Calculated properties

Within r2SCAN + SOC + Boltzmann transport with a constant relaxation time, orthorhombic Ta3B4 in Immm, No. 71 (crystal structure from r²SCAN, cell edges a, b, c in order of increasing length) (remark: the same calculation in r2SCAN missed its lab check on Hall coefficients for a constant mean free path; a component's sign depends on the scattering that is assumed) is found to have an ordinary weak-field Hall coefficient at 295 K (negative if electron-like) (field along a) of -3.39 ×10⁻¹⁰ m³/C, an ordinary weak-field Hall coefficient at 295 K (negative if electron-like) (field along b) of -0.627 ×10⁻¹⁰ m³/C, an ordinary weak-field Hall coefficient at 295 K (negative if electron-like) (field along c) of -1.78 ×10⁻¹⁰ m³/C and an ordinary weak-field Hall coefficient at 295 K (negative if electron-like) (averaged over directions) of -1.93 ×10⁻¹⁰ m³/C.
orthorhombic Cu2GeS3 in Imm2, No. 44 (r2SCAN-relaxed structure, a < c < b) was studied in r2SCAN + SOC + Boltzmann transport with a constant relaxation time (remark: the same calculation in r2SCAN missed its lab check on Hall coefficients for a constant mean free path; its Fermi surface is small, so slight doping could change this greatly; it has a gap, or nearly one, in some functional, so may be no metal; a component's sign depends on the scattering that is assumed; so anisotropic that a polycrystal's value can lie far from the mean), where its ordinary weak-field Hall coefficient at 295 K (negative if electron-like) (field along a) equals -1410 ×10⁻¹⁰ m³/C, its ordinary weak-field Hall coefficient at 295 K (negative if electron-like) (field along b) equals -336 ×10⁻¹⁰ m³/C, its ordinary weak-field Hall coefficient at 295 K (negative if electron-like) (field along c) equals -1260 ×10⁻¹⁰ m³/C and its ordinary weak-field Hall coefficient at 295 K (negative if electron-like) (averaged over directions) equals -1000 ×10⁻¹⁰ m³/C.
Within r2SCAN + Boltzmann transport with a constant mean free path, orthorhombic RuB2 (r2SCAN-relaxed structure, a < c < b) (remark: this method missed its lab check; a component's sign depends on the scattering that is assumed; the bands' parts of the mean Hall coefficient nearly cancel, so unequal scattering could change even its sign) is found to have an ordinary weak-field Hall coefficient at 295 K (negative if electron-like) (field along a) of -2.67 ×10⁻¹⁰ m³/C, an ordinary weak-field Hall coefficient at 295 K (negative if electron-like) (field along b) of -0.785 ×10⁻¹⁰ m³/C, an ordinary weak-field Hall coefficient at 295 K (negative if electron-like) (field along c) of 4.18 ×10⁻¹⁰ m³/C and an ordinary weak-field Hall coefficient at 295 K (negative if electron-like) (averaged over directions) of 0.244 ×10⁻¹⁰ m³/C.
orthorhombic TaRhSi in Pnma, No. 62 (r2SCAN cell and atomic positions, with c > a > b) was studied in r2SCAN + Boltzmann transport with a constant mean free path (remark: this method missed its lab check; the mean Hall coefficient's sign depends on the scattering that is assumed; the bands' parts of the mean Hall coefficient nearly cancel, so unequal scattering could change even its sign), where its ordinary weak-field Hall coefficient at 295 K (negative if electron-like) (field along a) equals 10.1 ×10⁻¹⁰ m³/C, its ordinary weak-field Hall coefficient at 295 K (negative if electron-like) (field along b) equals 15.3 ×10⁻¹⁰ m³/C, its ordinary weak-field Hall coefficient at 295 K (negative if electron-like) (field along c) equals -6.40 ×10⁻¹⁰ m³/C and its ordinary weak-field Hall coefficient at 295 K (negative if electron-like) (averaged over directions) equals 6.33 ×10⁻¹⁰ m³/C.
tetragonal LaOsGe3 in I4mm, No. 107 (DFT-r2SCAN optimised crystal structure) was studied in HSE06 + Boltzmann transport with a constant mean free path (remark: the same calculation in r2SCAN missed its lab check), where its ordinary weak-field Hall coefficient at 295 K (negative if electron-like) (field along a) equals 0.388 ×10⁻¹⁰ m³/C, its ordinary weak-field Hall coefficient at 295 K (negative if electron-like) (field along c) equals 2.24 ×10⁻¹⁰ m³/C and its ordinary weak-field Hall coefficient at 295 K (negative if electron-like) (averaged over directions) equals 1.00 ×10⁻¹⁰ m³/C.
Within r2SCAN + Boltzmann transport with electron-phonon scattering, L12 YPt3 in Pm-3m, No. 221 (remark: this method missed its lab check on Hall coefficients for a constant mean free path) is found to have an ordinary weak-field Hall coefficient at 295 K (negative if electron-like) of 2.59 ×10⁻¹⁰ m³/C and a phonon-limited Hall mobility at 295 K of 18 cm²/(V s).
Within r2SCAN + SOC + Boltzmann transport with a constant mean free path, fluorite-type NbH2 (DFT-r2SCAN optimised crystal structure) (remark: the same calculation in r2SCAN missed its lab check) is found to have an ordinary weak-field Hall coefficient at 295 K (negative if electron-like) of -1.35 ×10⁻¹⁰ m³/C.
Within HSE06 + Boltzmann transport with a constant relaxation time, h-ScRuSi (DFT-r2SCAN optimised crystal structure) (remark: the same calculation in r2SCAN missed its lab check on Hall coefficients for a constant mean free path; the mean Hall coefficient's sign depends on the scattering that is assumed; so anisotropic that a polycrystal's value can lie far from the mean; numerically unsure, as it hardly conducts in one direction) is found to have an ordinary weak-field Hall coefficient at 295 K (negative if electron-like) (field along a) of 6.16 ×10⁻¹⁰ m³/C, an ordinary weak-field Hall coefficient at 295 K (negative if electron-like) (field along c) of 35.3 ×10⁻¹⁰ m³/C and an ordinary weak-field Hall coefficient at 295 K (negative if electron-like) (averaged over directions) of 15.9 ×10⁻¹⁰ m³/C.
B2 CaCd in Pm-3m, No. 221 (DFT-r2SCAN optimised crystal structure) was studied in r2SCAN + Boltzmann transport with a constant mean free path (remark: this method missed its lab check; the bands' parts of the mean Hall coefficient nearly cancel, so unequal scattering could change even its sign), where its ordinary weak-field Hall coefficient at 295 K (negative if electron-like) equals 0.470 ×10⁻¹⁰ m³/C.
Within HSE06 + Boltzmann transport with a constant mean free path, rhombohedral LuAu3Al7 in R-3c, No. 167 (DFT-r2SCAN optimised crystal structure) (remark: the same calculation in r2SCAN missed its lab check; so anisotropic that a polycrystal's value can lie far from the mean) is found to have an ordinary weak-field Hall coefficient at 295 K (negative if electron-like) (field along a) of 11.5 ×10⁻¹⁰ m³/C, an ordinary weak-field Hall coefficient at 295 K (negative if electron-like) (field along c) of 4.87 ×10⁻¹⁰ m³/C and an ordinary weak-field Hall coefficient at 295 K (negative if electron-like) (averaged over directions) of 9.30 ×10⁻¹⁰ m³/C.
Within HSE06 + Boltzmann transport with a constant mean free path, tetragonal YRh2Ge2 in I4/mmm, No. 139 (DFT-r2SCAN optimised crystal structure) (remark: the same calculation in r2SCAN missed its lab check; a component's sign depends on the scattering that is assumed) is found to have an ordinary weak-field Hall coefficient at 295 K (negative if electron-like) (field along a) of 4.74 ×10⁻¹⁰ m³/C, an ordinary weak-field Hall coefficient at 295 K (negative if electron-like) (field along c) of -0.093 ×10⁻¹⁰ m³/C and an ordinary weak-field Hall coefficient at 295 K (negative if electron-like) (averaged over directions) of 3.13 ×10⁻¹⁰ m³/C.
IrSn2 in Fm-3m (r2SCAN structure) was studied in r2SCAN + Boltzmann transport with a constant mean free path (remark: this method missed its lab check), where its ordinary weak-field Hall coefficient at 295 K (negative if electron-like) equals 2.90 ×10⁻¹⁰ m³/C.
orthorhombic CaSn in Cmcm, No. 63 (relaxed using the r2SCAN functional, c the shortest axis and b the longest) was studied in LAK + Boltzmann transport with a constant relaxation time (remark: the same calculation in r2SCAN missed its lab check on Hall coefficients for a constant mean free path; a component's sign depends on the scattering that is assumed), where its ordinary weak-field Hall coefficient at 295 K (negative if electron-like) (field along a) equals -8.79 ×10⁻¹⁰ m³/C, its ordinary weak-field Hall coefficient at 295 K (negative if electron-like) (field along b) equals 8.65 ×10⁻¹⁰ m³/C, its ordinary weak-field Hall coefficient at 295 K (negative if electron-like) (field along c) equals 1.39 ×10⁻¹⁰ m³/C and its ordinary weak-field Hall coefficient at 295 K (negative if electron-like) (averaged over directions) equals 0.416 ×10⁻¹⁰ m³/C.
Within PBEsol + Boltzmann transport with a constant mean free path, tetragonal Pd5SnSi in P4/mmm, No. 123 (DFT-r2SCAN optimised crystal structure) (remark: the same calculation in r2SCAN missed its lab check) is found to have an ordinary weak-field Hall coefficient at 295 K (negative if electron-like) (field along a) of 3.89 ×10⁻¹⁰ m³/C, an ordinary weak-field Hall coefficient at 295 K (negative if electron-like) (field along c) of 4.56 ×10⁻¹⁰ m³/C and an ordinary weak-field Hall coefficient at 295 K (negative if electron-like) (averaged over directions) of 4.11 ×10⁻¹⁰ m³/C.
epsilon-NiIn in P6/mmm (r2SCAN structure) was studied in LAK + Boltzmann transport with a constant mean free path (remark: the same calculation in r2SCAN missed its lab check; so anisotropic that a polycrystal's value can lie far from the mean), where its ordinary weak-field Hall coefficient at 295 K (negative if electron-like) (field along a) equals 1.43 ×10⁻¹⁰ m³/C, its ordinary weak-field Hall coefficient at 295 K (negative if electron-like) (field along c) equals -19.1 ×10⁻¹⁰ m³/C and its ordinary weak-field Hall coefficient at 295 K (negative if electron-like) (averaged over directions) equals -5.40 ×10⁻¹⁰ m³/C.
cubic La4MgIr in F-43m, No. 216 (DFT-r2SCAN optimised crystal structure) was studied in HSE06 + Boltzmann transport with a constant relaxation time (remark: the same calculation in r2SCAN missed its lab check on Hall coefficients for a constant mean free path), where its ordinary weak-field Hall coefficient at 295 K (negative if electron-like) equals -16.4 ×10⁻¹⁰ m³/C.
Within r2SCAN + SOC + Boltzmann transport with a constant relaxation time, L10 VRh (DFT-r2SCAN optimised crystal structure) (remark: the same calculation in r2SCAN missed its lab check on Hall coefficients for a constant mean free path; the lattice has imaginary phonons at 295 K in one or more functionals) is found to have an ordinary weak-field Hall coefficient at 295 K (negative if electron-like) (field along a) of 1.46 ×10⁻¹⁰ m³/C, an ordinary weak-field Hall coefficient at 295 K (negative if electron-like) (field along c) of 1.22 ×10⁻¹⁰ m³/C and an ordinary weak-field Hall coefficient at 295 K (negative if electron-like) (averaged over directions) of 1.38 ×10⁻¹⁰ m³/C.
beta′-AgZn in Pm-3m, No. 221 (DFT-r2SCAN optimised crystal structure) was studied in HSE06 + Boltzmann transport with a constant relaxation time (remark: the same calculation in r2SCAN missed its lab check on Hall coefficients for a constant mean free path; the mean Hall coefficient's sign depends on the scattering that is assumed), where its ordinary weak-field Hall coefficient at 295 K (negative if electron-like) equals 0.050 ×10⁻¹⁰ m³/C.
B2 AuCd in Pm-3m, No. 221 (DFT-r2SCAN optimised crystal structure) was studied in LAK + Boltzmann transport with a constant relaxation time (remark: the same calculation in r2SCAN missed its lab check on Hall coefficients for a constant mean free path; the lattice has imaginary phonons at 295 K in one or more functionals; the mean Hall coefficient's sign depends on the scattering that is assumed), where its ordinary weak-field Hall coefficient at 295 K (negative if electron-like) equals -0.116 ×10⁻¹⁰ m³/C.
hexagonal TiPdGe in P-62m, No. 189 (DFT-r2SCAN optimised crystal structure) was studied in r2SCAN + Boltzmann transport with a constant relaxation time (remark: this method missed its lab check on Hall coefficients for a constant mean free path; the mean Hall coefficient's sign depends on the scattering that is assumed), where its ordinary weak-field Hall coefficient at 295 K (negative if electron-like) (field along a) equals 23.8 ×10⁻¹⁰ m³/C, its ordinary weak-field Hall coefficient at 295 K (negative if electron-like) (field along c) equals 20.3 ×10⁻¹⁰ m³/C and its ordinary weak-field Hall coefficient at 295 K (negative if electron-like) (averaged over directions) equals 22.6 ×10⁻¹⁰ m³/C.
tetragonal Sr2Cu6P5 in I4/mmm, No. 139 (DFT-r2SCAN optimised crystal structure) was studied in r2SCAN + SOC + Boltzmann transport with a constant relaxation time (remark: the same calculation in r2SCAN missed its lab check on Hall coefficients for a constant mean free path), where its ordinary weak-field Hall coefficient at 295 K (negative if electron-like) (field along a) equals 9.53 ×10⁻¹⁰ m³/C, its ordinary weak-field Hall coefficient at 295 K (negative if electron-like) (field along c) equals 1.96 ×10⁻¹⁰ m³/C and its ordinary weak-field Hall coefficient at 295 K (negative if electron-like) (averaged over directions) equals 7.00 ×10⁻¹⁰ m³/C.
hexagonal Y5Si3C in P6_3/mcm, No. 193 (DFT-r2SCAN optimised crystal structure) was studied in r2SCAN + Boltzmann transport with a constant mean free path (remark: this method missed its lab check; the bands' parts of the mean Hall coefficient nearly cancel, so unequal scattering could change even its sign; so anisotropic that a polycrystal's value can lie far from the mean), where its ordinary weak-field Hall coefficient at 295 K (negative if electron-like) (field along a) equals 10.2 ×10⁻¹⁰ m³/C, its ordinary weak-field Hall coefficient at 295 K (negative if electron-like) (field along c) equals -31.6 ×10⁻¹⁰ m³/C and its ordinary weak-field Hall coefficient at 295 K (negative if electron-like) (averaged over directions) equals -3.75 ×10⁻¹⁰ m³/C.
γ-TiAl (DFT-r2SCAN optimised crystal structure) was studied in LAK + Boltzmann transport with a constant relaxation time (remark: the same calculation in r2SCAN missed its lab check on Hall coefficients for a constant mean free path; a component's sign depends on the scattering that is assumed), where its ordinary weak-field Hall coefficient at 295 K (negative if electron-like) (field along a) equals -1.09 ×10⁻¹⁰ m³/C, its ordinary weak-field Hall coefficient at 295 K (negative if electron-like) (field along c) equals -0.481 ×10⁻¹⁰ m³/C and its ordinary weak-field Hall coefficient at 295 K (negative if electron-like) (averaged over directions) equals -0.887 ×10⁻¹⁰ m³/C.
Heusler LuAu2In was studied in RPBE + Boltzmann transport with electron-phonon scattering (remark: the same calculation in r2SCAN missed its lab check on Hall coefficients for a constant mean free path; may not be converged), where its ordinary weak-field Hall coefficient at 295 K (negative if electron-like) equals 0.074 ×10⁻¹⁰ m³/C and its phonon-limited Hall mobility at 295 K equals 0.45 cm²/(V s).